Calculated properties

BiAu₂Sr₂Sb (space group P4̄m2, #115) / LDA / calculated VBM–CBM gap 0.00 eV
AlPt₅P (space group P4/mmm, #123) / MACE-MPA-0 (machine-learned potential) / volume 15.2 Å³ per atom
TlSbTe₂ (space group R3m, #160) / r²SCAN / softest optical mode frequency at q = 0 (negative if unstable) 39.47 cm-1
Zn3Al2O6 (space group R3m) / r²SCAN / ρ 5.003 g/cc / nearest-neighbor distance averaged over all atoms 1.920 Å / lattice parameter a 3.100 Å / lattice parameter c 41.40 Å / mean radius of the first coordination shell around the aluminum site 1.932 Å